First-principles data

A (100) slab of GdCu₂Ge₂ in I4/mmm (4.0 Å film) was studied in PBEsol, where its net magnetic moment equals 1.4 μB per atom.
A (010) slab of YTaIr₂Sb₂ in Pmn2₁ (9.0 Å film) was studied in LDA (remark: doubtful: the gap is so narrow that the bands may be crossed or inverted), where its calculated smallest direct gap equals 0.018 eV.
Within PBEsol, a (112̄0) slab of TiCoAl₂ in R3m (8.5 Å film) is found to have a work function of 3.6 eV.
TaPt₃S₄Se₄ in P3m1 was studied in LDA, where its density of states within about 0.4 eV of the Fermi level equals 0.238 states/eV per atom.
Within LDA, a (110) slab of Pt₃Ni₂Au in P4/mmm (3.9 Å film) is found to have a work function of 5.8 eV.
A Ca atom occupying a Mg lattice site in SrMg₂InGe in I4mm (1 in 10) was studied in HSE06, where its density of states within about 0.4 eV of the Fermi level equals 0.261 states/eV per atom.
MnFe₄PtNi₄ in P4mm was studied in PBEsol, where its formation energy equals 0.0 eV per atom.
Within optB88-vdW, a Sn atom occupying a Ti lattice site in NiAs-type TiS (1 in 18) (remark: doubtful: it includes the strain energy of another functional's geometry) is found to have a substitution energy of 4.7 eV.
Within r2SCAN+SOC, La2YIn3Te6 in C2/m is found to have a calculated band gap of 0.5 eV.
A neutral P vacancy (next to 3 Al and 1 Ga) in GaAl7P8 in P-42m (64-atom cell, from the pure elements) was studied in r2SCAN+D4, where its formation energy equals 4.6 eV.
Within PBEsol+DMFT, a neutral missing O atom (4-fold site) in pyrochlore Mn₂Sb₂O₇ (44-atom cell) (remark: not the ground state) is found to have a largest lasting moment of a d shell in the paramagnet of 4.888 μB and a largest instantaneous moment of a d shell of 4.899 μB.
Within r2SCAN, a neutral Y antisite on the Rh site in Y₂Ir₃Rh in R3̄m (24-atom cell) is found to have a mean outward shift of the defect site's first shell of neighbours of 0.058 Å and a largest shift of a host atom of 0.108 Å.
Within PBEsol, a (101̄0) slab of Hf₂Mn₃Fe in P6₃/mmc (12.5 Å film) is found to have a surface energy of 2.8 J/m².
A film, in (110) orientation, of BaVS₃ (about 11 Å thick, with O for the outermost S) was studied in PBEsol+DMFT, where its largest lasting moment of a d shell in the paramagnet equals 0.774 μB, its largest instantaneous moment of a d shell equals 1.844 μB and its mass enhancement of the quasiparticles equals 2.005.
Within PBEsol, the (101) surface of SmB2C2 in P4/mbm (7.6 Å film) is found to have a mean distance to the nearest neighbour of 1.704 Å, a distance between the film's outermost nuclei of 6.480 Å and a shortest distance between two atoms of 1.454 Å.
Within HSE06, a neutral missing Bi atom (site 1 of 2) in CaBi₂ZrO₆ in R3 (30-atom cell) is found to have a calculated widest gap near the Fermi level of 1.823 eV, a calculated gap between filled and empty levels of 1.117 eV, a net spin moment of the cell of 1 μB and a largest spin moment on one atom of 0.350 μB.
Within BLYP, ordered GaP₀.₆₂₅Sb₀.₃₇₅ in Pm is found to have a calculated gap between filled and empty levels of 0.032 eV.
A (100) slab of CrMnAl in I4mm (7.1 Å film) was studied in PBEsol (remark: doubtful), where its mean distance to the nearest neighbour equals 2.414 Å, its distance between the film's outermost nuclei equals 5.803 Å and its shortest distance between two atoms equals 2.350 Å.
A (100) slab of Zr₂Ta₃Ge₄ in P2₁/c (13.0 Å film) was studied in r2SCAN, where its surface energy equals 1.7 J/m².
A neutral missing B atom (site 1 of 3) in BaYB₁₂ in P4/mmm (28-atom cell, from the pure elements) was studied in r2SCAN+rVV10+SOC, where its formation energy equals 4.4 eV.
A (100) slab of Y₂Pd₂In in P4/mbm (15.3 Å film) was studied in r2SCAN+SOC, where its density of states within about 0.2 eV of the Fermi level equals 0.569 states/eV per atom.
PtTeSe₄ in P1̄ was studied in r2SCAN+rVV10, where its shear modulus (Hill average) equals 16.50 GPa, its Young's modulus (Hill average) equals 42.84 GPa and its Poisson's ratio (Hill average) equals 0.298.
Within rev-vdW-DF2, a film, in (100) orientation, of Ti₂C (about 10 Å thick, with Ta for the outermost Ti) is found to have a work function of 3.8 eV.
Within HISS, a Se atom occupying a Cl lattice site in GdWO₄Cl in C2/m (1 in 4) (remark: doubtful) is found to have a calculated widest gap near the Fermi level of 2.307 eV.